At the DFT (PBE) level, NbMoN2 [R-3m, no. 166] shows a K_0 of 316 GPa.